| crystal | method | Hf-N distance to the leaving ligand in the reactant [Å] | total Wiberg-Mayer bond order to the leaving ligand | relaxed force constant of the bond that breaks [N/m] | Bader charge on the leaving ligand in the reactant [e] | electronic dissociation energy to unrelaxed fragments [kJ/mol] |
|---|---|---|---|---|---|---|
| gas-phase reaction Hf(NMe2)3(OiPr) → Hf(NMe2)2(OiPr) + NMe2 | PBE0-D3(BJ) | 2.034 | 0.96 | 305 | -0.60 | 403 |
| gas-phase reaction HfCp2(NEt2)2 → HfCp2(NEt2) + NEt2 | PBE0-D3(BJ) | 2.085 | 0.92 | 241 | -0.60 | 370 |
| gas-phase reaction HfCl(NMe2)3 → HfCl(NMe2)2 + NMe2 | PBE0-D3(BJ) | 2.010 | 1.02 | 327 | -0.57 | 419 |
| gas-phase reaction HfCl4(NH2Me) → HfCl4 + MeNH2 | PBE0-D3(BJ) | 2.390 | 0.35 | 93 | 0.08 | 146 |
| gas-phase reaction HfCl3(NEtMe) → HfCl3 + NEtMe | PBE0-D3(BJ) | 1.966 | 1.12 | 384 | -0.47 | 433 |
| gas-phase reaction Hf(NHEt)(NMe2)3 → Hf(NMe2)3 + NHEt | PBE0-D3(BJ) | 2.044 | 0.96 | 289 | -0.63 | 429 |
| gas-phase reaction Hf(MeCp)(NMe2)3 → Hf(MeCp)(NMe2)2 + NMe2 | PBE0-D3(BJ) | 2.050 | 0.93 | 276 | -0.61 | 392 |
| gas-phase reaction HfCl3(NHiPr) → HfCl3 + NHiPr | PBE0-D3(BJ) | 1.968 | 1.16 | 381 | -0.49 | 455 |